Crystal & Case & Functional & Remark & Result \\
\hline
a bilayer of HfSSe (Se-Hf-S from the bottom) on HfSe2 in AbC AbC stacking & sites lettered from the bottom, anions in capitals, strained to a common lattice & r²SCAN+rVV10 & not checked against measurements & van der Waals gap (distance between facing atomic planes) 3.122 angstrom; Δφ (electrostatic potential in vacuum, above minus below) 67.4 mV; interlayer shear frequency ω_S in the rigid-layer model 15.1 cm-1; rigid-layer breathing mode frequency 27.8 cm-1; areal density of electrons transferred from the bottom to the top layer 0.13 ×10¹² cm⁻² \\
a bilayer of GaSe-type GaInTe2 (Te-Ga-In-Te from the bottom) in AbbA CaaC stacking & sites lettered from the bottom, anions in capitals & r²SCAN+rVV10 & - & van der Waals gap (distance between facing atomic planes) 3.486 angstrom; interlayer shear frequency ω_S in the rigid-layer model 11.2 cm-1; rigid-layer breathing mode frequency 19.7 cm-1 \\